Computed values

Formula  Space group  Case  Method  Remark  Substitution energy [eV]
MgIn2O4  Imma  Ag substituting for Mg, 1 in 4  PBEsol+D3(BJ)  doubtful: it includes the strain energy of another functional's geometry  6.47
tetragonal Zr$_2$AgS$_4$  No. 141  point defect $\mathrm{Hf_{Zr}}$, on 1 of 8 sublattice sites  GGA-PBEsol  -  0.09
A15 triniobium aluminide  No. 223  point defect $\mathrm{Pd_{Al}}$, on 1 of 16 sublattice sites  AM05  doubtful: it includes the strain energy of another functional's geometry  -0.22
trigonal Zr$_4$V$_2$C$_3$N$_3$  No. 156  point defect $\mathrm{Co_{V}}$ (next to 6 N), on 1 of 6 sublattice sites  PET-OMat-S (machine-learned potential)  -  2.48
RuO2  P42/mnm  Si substituting for O, 1 in 16  HSE  -  5.71
rhombohedral Zr$_3$Ag$_3$S$_8$  No. 166  point defect $\mathrm{Li_{Ag}}$ (6-fold site), on 1 of 6 sublattice sites  r²SCAN  -  -2.29
L21 HfAu$_2$In  -  point defect $\mathrm{Pb_{In}}$, on 1 of 8 sublattice sites  GGA-PBEsol  -  1.25
trigonal CaY$_3$Pt$_8$  No. 156  point defect $\mathrm{Ir_{Pt}}$ (site 2 of 4), on 1 of 24 sublattice sites  r2SCAN+rVV10  -  0.67
monoclinic Cs$_4$HCl$_2$Br  No. 10  point defect $\mathrm{Ba_{Cs}}$ (next to 2 Br, 3 Cl and 1 H), on 1 of 16 sublattice sites  r2SCAN+SOC  doubtful: it includes the strain energy of another functional's geometry  0.79
tetragonal Ca$_5$Au$_4$In  No. 123  point defect $\mathrm{Pd_{Au}}$ (site 2 of 2), on 1 of 16 sublattice sites  GGA-PBEsol  -  0.31
hexagonal TiIr$_3$  No. 194  vanadium on the Ti site, on 1 of 6 sublattice sites  TM  doubtful: it includes the strain energy of another functional's geometry  0.61
monoclinic Cd$_3$Hg$_3$S$_2$Te$_4$  No. 6  point defect $\mathrm{Sb_{Te}}$ (site 3 of 4), on 1 of 8 sublattice sites  r²SCAN  -  1.38
hP12-WB2  P63/mmc  Ge substituting for W, 1 in 16  r²SCAN  -  4.64
TaW3S4Se4  Pmm2  Cl substituting for Se (next to 3 W), 1 in 8  r2SCAN+D3(BJ)  -  0.48
CaPt7Bi2P2  I4/mmm  Cu substituting for Pt (12-fold site), 1 in 14  GGA-PBEsol  -  0.78
Zr6BiSb  Pm-3  Ag substituting for Bi, 1 in 4  HSE  -  1.05
HfTa$_2$TiSe$_8$  -  point defect $\mathrm{P_{Se}}$ (site 1 of 8) in a sheet, on 1 of 32 sublattice sites  GGA-PBEsol  -  1.06
rhombohedral SnSb$_2$Te$_4$  No. 166  vanadium on the Sb site, on 1 of 8 sublattice sites  GGA-PBEsol  doubtful: it includes the strain energy of another functional's geometry  0.11
monoclinic CsC$_2$N$_5$  No. 15  point defect $\mathrm{B_{C}}$ (2-fold site), on 1 of 8 sublattice sites  r²SCAN  -  1.93
α-PbO2-type germanium dioxide  No. 60  point defect $\mathrm{Pt_{Ge}}$, on 1 of 16 sublattice sites  r²SCAN  -  3.76
rock-salt gallium telluride  -  point defect $\mathrm{Pb_{Ga}}$, on 1 of 27 sublattice sites  HSE  -  0.16
CuZnRhO4  Imma  Au substituting for Zn, 1 in 4  r²SCAN  -  4.04
hexagonal SrAuSi  No. 187  point defect $\mathrm{Ga_{Si}}$, on 1 of 8 sublattice sites  TM  doubtful: it includes the strain energy of another functional's geometry  0.15
orthorhombic zinc germanium nitride  -  point defect $\mathrm{Au_{Zn}}$, on 1 of 8 sublattice sites  GGA-PBEsol  -  4.13